Calculated properties

Q: What does r²SCAN give for ordered ScGa$_{0.5}$Al$_{0.5}$ (space group Fm$\bar{3}$m, No. 225) (remark: doubtful)?
A: The mean Fermi velocity is 3.673 10⁵ m/s.

Task: estimate the GGA-PBEsol result for Pd$_2$AuIn (space group P4/mmm, No. 123) (remark: doubtful).
Answer: mean Fermi velocity 5.662 10⁵ m/s

Q: What does v2-sregTM give for kotulskite (PdTe) (space group P63/mmc) (+2.4% uniaxial strain along [1-100], other dimensions held) (remark: doubtful)?
A: The mean Fermi velocity is 5.498 10⁵ m/s.

Q: What does mBEEF give for B2 MnPd (space group Pm$\bar{3}$m, No. 221) ((110) in-plane biaxial strain of +2%) (remark: not the ground state; doubtful)?
A: The mean Fermi velocity is 5.532 10⁵ m/s.

Q: What does r²SCAN give for W$_3$Ti (space group Fm$\bar{3}$m, No. 225)?
A: The mean Fermi velocity is 5.868 10⁵ m/s, the Drude plasma energy (mean over directions) is 7.463 eV and the resistivity times mean free path, ρλ (mean over directions) is 6.338 10⁻¹⁶ Ω m².

Q: What does revTPSS give for TiZrZn2 (space group Fm-3m) (on the lattice of HfZrZn2) (remark: doubtful)?
A: The mean Fermi velocity is 2.536 10⁵ m/s.

Task: estimate the GGA-PBEsol result for ZrPd$_2$Mg (space group Fm$\bar{3}$m, No. 225) (remark: doubtful).
Answer: mean Fermi velocity 5.491 10⁵ m/s

Q: What does GGA-PBEsol give for BaGeSb (space group P-6m2) (on the lattice of BaGeAs) (remark: doubtful)?
A: The mean Fermi velocity is 6.656 10⁵ m/s.

Q: What does r²SCAN+SOC give for Ca$_3$Mg (space group Pm$\bar{3}$m, No. 221) (remark: doubtful)?
A: The mean Fermi velocity is 3.720 10⁵ m/s.

Q: What does r²SCAN give for Si$_2$Al (space group P4/mmm, No. 123) (cell parameters taken from Ga$_2$Al) (remark: doubtful)?
A: The mean Fermi velocity is 11.29 10⁵ m/s.

Q: What does r²SCAN give for CuPtAl2 (space group Cmmm) (remark: doubtful)?
A: The mean Fermi velocity is 10.95 10⁵ m/s.

Task: estimate the vdW-DF3-opt2 result for Hf$_2$CuGa (space group Fm$\bar{3}$m, No. 225) (remark: doubtful).
Answer: mean Fermi velocity 2.981 10⁵ m/s

Q: What does vdW-DF-cx give for Ti$_3$Sn (space group Pm$\bar{3}$m, No. 221) (uniaxial [111] strain of +0.5%) (remark: doubtful)?
A: The mean Fermi velocity is 1.889 10⁵ m/s.

Q: What does MS2 give for MgPd$_2$Al (space group Fm$\bar{3}$m, No. 225) (remark: doubtful)?
A: The mean Fermi velocity is 9.020 10⁵ m/s.

Q: What does HSE give for PdAg (space group Pm-3m)?
A: The mean Fermi velocity is 12.87 10⁵ m/s.

Q: What does GGA-PBEsol give for Sr$_2$CaAu (space group P4mm, No. 99) (remark: doubtful)?
A: The mean Fermi velocity is 3.463 10⁵ m/s.

Q: What does LAK give for LuO (space group P63/mmc) (on the lattice of ScO) (remark: doubtful)?
A: The mean Fermi velocity is 4.085 10⁵ m/s.

Q: What does r²SCAN give for Pd$_2$AgSn (space group P4/mmm, No. 123) (cell parameters taken from Au$_2$AgSn) (remark: doubtful)?
A: The mean Fermi velocity is 7.345 10⁵ m/s.

Q: What does GGA-PBEsol give for Nb2MoZn (space group P4/mmm) (remark: doubtful)?
A: The mean Fermi velocity is 4.023 10⁵ m/s.

Q: What does LDA give for ordered Si$_{0.5}$Sn$_{0.5}$ (space group R$\bar{3}$m, No. 166) (uniaxial [0001] strain of -1%) (remark: doubtful)?
A: The mean Fermi velocity is 4.496 10⁵ m/s.

Q: What does HSE give for AuSn$_2$In (space group I4/mmm, No. 139) (remark: doubtful)?
A: The mean Fermi velocity is 12.64 10⁵ m/s.

Task: estimate the revTPSS result for tetra-auricupride (AuCu) (remark: doubtful).
Answer: mean Fermi velocity 9.688 10⁵ m/s

Q: What does HSE give for body-centered tetragonal In?
A: The mean Fermi velocity is 17.64 10⁵ m/s.

Task: estimate the HSE result for L12 Pt$_3$Ag (uniaxial [001] strain of -1.6%).
Answer: mean Fermi velocity 5.507 10⁵ m/s, energy relative to the unstrained cell 1.108 meV/atom and uniaxial stress, positive in tension -1.473 GPa